Simulation summary

- Ba4SnP4 (P42/nmc): r2SCAN+rVV10 vibrational free energy at 50 K 24 meV atom⁻¹, vibrational free energy at 100 K 18 meV atom⁻¹, vibrational free energy at 200 K -7 meV atom⁻¹, vibrational free energy at 298 K -43 meV atom⁻¹, vibrational free energy at 600 K -199 meV atom⁻¹, vibrational free energy at 1000 K -464 meV atom⁻¹
- SrTiTeO6 (P-31c): r2SCAN vibrational free energy at 50 K 70 meV atom⁻¹, vibrational free energy at 100 K 69 meV atom⁻¹, vibrational free energy at 200 K 60 meV atom⁻¹, vibrational free energy at 298 K 43 meV atom⁻¹, vibrational free energy at 600 K -41 meV atom⁻¹, vibrational free energy at 1000 K -208 meV atom⁻¹
- monoclinic YSnF7 (P21/c, No. 14): r2SCAN vibrational free energy at 50 K 52 meV atom⁻¹, vibrational free energy at 100 K 49 meV atom⁻¹, vibrational free energy at 200 K 37 meV atom⁻¹, vibrational free energy at 298 K 16 meV atom⁻¹, vibrational free energy at 600 K -88 meV atom⁻¹, vibrational free energy at 1000 K -283 meV atom⁻¹
- trigonal LiYMo3O8 (P3m1, No. 156): r2SCAN+U vibrational free energy at 50 K 69 meV atom⁻¹, vibrational free energy at 100 K 68 meV atom⁻¹, vibrational free energy at 200 K 60 meV atom⁻¹, vibrational free energy at 298 K 45 meV atom⁻¹, vibrational free energy at 600 K -37 meV atom⁻¹, vibrational free energy at 1000 K -201 meV atom⁻¹
- rhombohedral Cs3Sc2Cl9 (R-3c, No. 167): r2SCAN+rVV10 vibrational free energy at 50 K 26 meV atom⁻¹, vibrational free energy at 100 K 20 meV atom⁻¹, vibrational free energy at 200 K -5 meV atom⁻¹, vibrational free energy at 298 K -42 meV atom⁻¹, vibrational free energy at 600 K -196 meV atom⁻¹, vibrational free energy at 1000 K -459 meV atom⁻¹
- 5H-CaAlSi: r2SCAN vibrational free energy at 50 K 41 meV atom⁻¹, vibrational free energy at 100 K 38 meV atom⁻¹, vibrational free energy at 200 K 24 meV atom⁻¹, vibrational free energy at 298 K -1 meV atom⁻¹, vibrational free energy at 600 K -117 meV atom⁻¹, vibrational free energy at 1000 K -330 meV atom⁻¹
- monoclinic MgGa2TeO6 (C2/c, No. 15): r2SCAN vibrational free energy at 50 K 69 meV atom⁻¹, vibrational free energy at 100 K 67 meV atom⁻¹, vibrational free energy at 200 K 59 meV atom⁻¹, vibrational free energy at 298 K 43 meV atom⁻¹, vibrational free energy at 600 K -41 meV atom⁻¹, vibrational free energy at 1000 K -207 meV atom⁻¹
- cubic Cs2NpBr6 (Fm-3m, No. 225): r2SCAN+rVV10 vibrational free energy at 50 K 13 meV atom⁻¹, vibrational free energy at 100 K 2 meV atom⁻¹, vibrational free energy at 200 K -35 meV atom⁻¹, vibrational free energy at 298 K -84 meV atom⁻¹, vibrational free energy at 600 K -278 meV atom⁻¹, vibrational free energy at 1000 K -595 meV atom⁻¹
- monoclinic C7H7ClCoN2O4 (C2/c, No. 15): r2SCAN+rVV10 vibrational free energy at 50 K 187 meV atom⁻¹, vibrational free energy at 100 K 185 meV atom⁻¹, vibrational free energy at 200 K 179 meV atom⁻¹, vibrational free energy at 298 K 169 meV atom⁻¹, vibrational free energy at 600 K 116 meV atom⁻¹, vibrational free energy at 1000 K 7 meV atom⁻¹
- inverse spinel magnesium orthostannate (Imma, No. 74): r2SCAN vibrational free energy at 50 K 72 meV atom⁻¹, vibrational free energy at 100 K 71 meV atom⁻¹, vibrational free energy at 200 K 65 meV atom⁻¹, vibrational free energy at 298 K 53 meV atom⁻¹, vibrational free energy at 600 K -21 meV atom⁻¹, vibrational free energy at 1000 K -174 meV atom⁻¹
- rhombohedral Ba3Pt2O9 (R-3c, No. 167): r2SCAN vibrational free energy at 50 K 53 meV atom⁻¹, vibrational free energy at 100 K 50 meV atom⁻¹, vibrational free energy at 200 K 36 meV atom⁻¹, vibrational free energy at 298 K 14 meV atom⁻¹, vibrational free energy at 600 K -94 meV atom⁻¹, vibrational free energy at 1000 K -293 meV atom⁻¹
- Mn5Si3-type Zr5Si3 (P63/mcm, No. 193): r2SCAN vibrational free energy at 50 K 40 meV atom⁻¹, vibrational free energy at 100 K 38 meV atom⁻¹, vibrational free energy at 200 K 24 meV atom⁻¹, vibrational free energy at 298 K 0.0 meV atom⁻¹, vibrational free energy at 600 K -114 meV atom⁻¹, vibrational free energy at 1000 K -325 meV atom⁻¹
- orthorhombic Tl2P2S6 (Immm, No. 71): r2SCAN vibrational free energy at 50 K 39 meV atom⁻¹, vibrational free energy at 100 K 32 meV atom⁻¹, vibrational free energy at 200 K 7 meV atom⁻¹, vibrational free energy at 298 K -27 meV atom⁻¹, vibrational free energy at 600 K -172 meV atom⁻¹, vibrational free energy at 1000 K -423 meV atom⁻¹
- triclinic ordered Ga0.5Al1.5O3 (P-1, No. 2): r2SCAN vibrational free energy at 50 K 88 meV atom⁻¹, vibrational free energy at 100 K 87 meV atom⁻¹, vibrational free energy at 200 K 83 meV atom⁻¹, vibrational free energy at 298 K 73 meV atom⁻¹, vibrational free energy at 600 K 11 meV atom⁻¹, vibrational free energy at 1000 K -124 meV atom⁻¹
- V2(PO4)3 (P-1): r2SCAN+U vibrational free energy at 50 K 94 meV atom⁻¹, vibrational free energy at 100 K 93 meV atom⁻¹, vibrational free energy at 200 K 87 meV atom⁻¹, vibrational free energy at 298 K 74 meV atom⁻¹, vibrational free energy at 600 K 5 meV atom⁻¹, vibrational free energy at 1000 K -137 meV atom⁻¹
- VP4 (C2/c): r2SCAN vibrational free energy at 50 K 57 meV atom⁻¹, vibrational free energy at 100 K 56 meV atom⁻¹, vibrational free energy at 200 K 48 meV atom⁻¹, vibrational free energy at 298 K 31 meV atom⁻¹, vibrational free energy at 600 K -57 meV atom⁻¹, vibrational free energy at 1000 K -231 meV atom⁻¹